Calculated properties

AlFe4Sc (#216) by DFT (r2SCAN) => net moment 1.4 μB/atom
Bi2Te2O7 (C2/m) by DFT (r2SCAN) => field gradient Vzz (Bi) -58.1 ×10²¹ V/m², field gradient's asymmetry (Bi) 0.42, quadrupole coupling size (Bi) 593 MHz, highest NQR line (Bi) 97.4 MHz, field gradient Vzz (Te) -50.5 ×10²¹ V/m², field gradient's asymmetry (Te) 0.47
Ga4La5Zn (#123) by DFT (r2SCAN) => wavelength (dip in reflectance) 630 nm, reflectance (dip in reflectance) 58 %
Cs3O3PS (#11) by r²SCAN shifted to the HSE06 gap => refractive index at long wavelengths 1.75, electronic permittivity 3.07, refractive index at 589 nm 1.78, birefringence at long wavelengths 0.056, birefringence at 589 nm 0.062, Abbe number 37